Task: estimate the r²SCAN+D3(BJ) result for MoReS4 in P21/m.
Answer: average volume per atom 18.1 Å^3/atom